Computed values

1. half-Heusler TiRhSb in F-43m: AMSET (on r2SCAN's bands) electron drift mobility in the PV cell 106.3 cm2/V·s, hole mobility μp in the solar cell 56.3 cm2/V·s